DFT results

* MgZnSSe (P3m1, No. 156), (11-20)-oriented surface, 4.1 Å film: PBE+U calculated energy band gap 3.15 eV
* cubic BaF₂ (Fm-3m, No. 225): DFT (PBE) calculated energy band gap 6.64 eV [observed: band gap = 11.0 eV (cubic fluorite)]
* ordered Cs₀.₂₅K₀.₇₅ (P4/mmm, No. 123), (110)-oriented surface, 7.6 Å film: DFT-LDA calculated energy band gap 0.00 eV
* SnGeSeTe (R3m, No. 160), (11-20)-oriented surface, 4.2 Å film: HSE06 hybrid DFT calculated energy band gap 1.58 eV
* AlBN₂ (P3m1, No. 156), (11-20)-oriented surface, 12.8 Å film: HSE06@PBE calculated energy band gap 3.06 eV
* CdGa2S4 (C2): HSE06@PBE calculated energy band gap 3.22 eV [observed: CdGa2S4 (I-4): band gap = 3.44 eV (298 K, direct; nature of gap disputed, absorption)]
* CoAuSi₄ (R-3m, No. 166): DFT-LDA calculated energy band gap 0.00 eV
* PdNiGe₂ (Pmn2₁, No. 31), (010)-oriented surface, 11.2 Å film: DFT (PBEsol) calculated energy band gap 0.00 eV
* ScInAl2O6 (R3): HSE06 hybrid DFT calculated energy band gap 5.20 eV
* IrPtSi₂ (Pmn2₁, No. 31), (100)-oriented surface, 7.1 Å film: r2SCAN meta-GGA calculated energy band gap 0.00 eV
* In₂GaAl₂P₅ (Cm, No. 8), (010)-oriented surface, 7.9 Å film: HSE06@PBE calculated energy band gap 2.11 eV
* C (Fd-3m, No. 227): HSE06 hybrid DFT calculated energy band gap 5.83 eV [observed: band gap = 5.5 eV (diamond, 300 K)]